When a rhenium atom occupying a gallium lattice site in monoclinic Ga2O3 (Ga site with O coordination number 6 and average bond distance 2.00 Å, supercell moment 2 μB for charge +2, 3 μB for charge +1) is calculated with r²SCAN, the mass-weighted displacement ΔQ between the charge states (+2/+1) is 1.55 amu^½ Å and the largest displacement of an atom between the charge states (+2/+1) is 0.10 Å. We ran rev-vdW-DF2 on a 5-atom In cluster on β-Si3N4(10-10) with 4.5 NH2 and 4.5 NH per nm² (lowest form found, unreacted with the surface) (remark: the same calculation in r2SCAN+rVV10 missed its lab check) and found that its binding energy per atom against isolated adatoms (positive if bound) is 0.83 eV, its binding energy per atom against free atoms (positive if bound) is 1.62 eV and its energy to split into adsorbed clusters of 3 and 2 atoms is 1.56 eV. When a shorted parallel-plate capacitor made of (0001)-oriented WZ Al0.67Sc0.33N and (111)-oriented, titanium-terminated TiN electrodes (8 cation planes thick, ordered alloy with zigzag chains of the rarer cation, rock-salt TiN strained to fit the film, single domain, with Al in place of the metal of the electrode's first plane at its top interface, at the bottom electrode) is calculated with TASK on r2SCAN+rVV10 geometries (remark: the same calculation in r2SCAN+rVV10 missed its lab check; the electrode is strained by up to 5.6%; an interface reacted; includes any change in the interface's bonding), the change in the electron barrier on polarization switching (pointing away from the electrode minus toward it) is -1.14 eV. When an O atom (bonded to C; one of 5 alike) of intact adsorbed Mo(CO)6 on F-terminated amorphous HfO2 (6.7 F nm⁻²) (adsorption density 0.84 nm⁻²) is calculated with r2SCAN ΔSCF on r2SCAN+rVV10 geometries (remark: not checked against measurements; one small patch, and a learned potential made the glass; the surface is metastable, as it has a lower form), the core-level O 1s binding-energy shift (relative to O bonded to C in gaseous hexacarbonylmolybdenum) is 0.02 eV, the initial-state part of the O 1s shift (relative to O bonded to C in gaseous hexacarbonylmolybdenum) is 0.79 eV and the final-state (screening) part of the O 1s shift (relative to O bonded to C in gaseous hexacarbonylmolybdenum) is -0.77 eV. When Cu substituting for Si at the coincidence interface of tetragonal MoSi2(110) with Ti(0001) (most stable site, one solute atom per 0.71 nm², matched at 4:9 surface cells, rotated by 0.1°, Ti strained by 2.8% and 2.5%) is calculated with r²SCAN (remark: an idealized interface, with no sites tried inside the Ti; a lower structure may exist; a lower, rearranged form isn't counted), the shortest Cu-Si distance from the solute is 2.48 Å, the shortest Cu-Ti distance from the solute is 2.58 Å, the shortest Cu-Mo distance from the solute is 2.66 Å, the Hirshfeld magnetic moment of the Cu solute is 0.00 μB and the Voronoi volume of the Cu solute is 14.0 Å³. We ran r2SCAN ΔSCF on r2SCAN+rVV10 geometries on an O atom (in C9H17N2O3Zr; bonded to C and O, and to Zr of the surface) of the adsorbed product of the step O-Zr(C5H5)(NMe2)2* + O3 → O-Zr(C5H5)(NMe2)(NMeCH2-OOOH)* (earlier: ZrCp(NMe2)3 binds at O-H and loses NMe2 as HNMe2) on hydroxylated monoclinic ZrO2(-111), with 4.5 bridging OH per nm² (coverage 0.75 per nm²) (remark: not checked against measurements; the product may have lower forms) and found that its initial-state part of the O 1s shift (relative to O bonded to O in gaseous O3) is -0.90 eV. We ran RPBE//rev-vdW-DF2 on MoO(CH2CHCH2)(ads) → Mo(CH2CHCH2)(ads) + O(ads) on the Mo(111) surface and found that its activation barrier from the adsorbed reactant is 0.50 eV. We ran r²SCAN on iron diffusion via vacancies in CW2 in P-31m, trigonal (substitutional on the W site, paired with a W vacancy, chemical potentials limited by the elemental phases or spontaneous vacancy formation, competing compounds neglected) (remark: this method missed its lab check; diffusion in real samples may be far faster) and found that its activation energy of diffusion with equilibrium vacancies (W-rich) is 3.92 eV and its activation energy of diffusion with equilibrium vacancies (C-rich) is 3.88 eV. When an O atom (bonded to 1 In and 2 Ga at 1.84 to 2.17 Å) in amorphous InGaO_x (In/Ga = 1/2) (quenched structure 6, no defects) is calculated with r2SCAN with semicore states (remark: such values missed their lab check; a learned potential made the glass), the quadrupole coupling C_Q of ¹⁷O is -5.44 MHz. We ran ωB97M-V/SMD//B3LYP-D4 on the HF-assisted H2O2 oxidation of the Si-Si bond of the Si model cluster SiH2(OH)-SiH3 in aqueous solution (3 additional explicit water molecules, 1 M preassociated etchant, stepwise oxidation) (remark: this method missed its lab check) and found that its Gibbs energy barrier at 25 °C (largest rise from the reactants or any minimum reached first) is 99.8 kJ/mol and its log10 of the Eyring rate per bond in s⁻¹ (25 °C, 1 mol/L of preassociated etchant) is -4.7. When the gas-phase reaction Ir(iPr-amd)(CO)2 + NH3 → Ir(NH2)(CO)2 + HiPr-amd (iPr-amd: N,N'-diisopropylacetamidinato) is calculated with transition-state theory on ωB97M(2)//PBE0-D3(BJ) (remark: not checked against measurements; the saddle lies below the separated products; the barrier from the reactants' complex may be much higher), the log10 of the rate per molecule in s⁻¹ under 100 Pa of the co-reactant (400 °C) is -2.3. We ran ωB97M-V//ωB97X-D3(BJ) on the reaction of TiFI3 with HI to form TiI4 and HF in the gas phase and found that its Eckart tunneling factor at the highest transition state (100 °C) is 1.6, its Eckart tunneling factor at the highest transition state (200 °C) is 1.3, its Eckart tunneling factor at the highest transition state (300 °C) is 1.2 and its Eckart tunneling factor at the highest transition state (400 °C) is 1.1.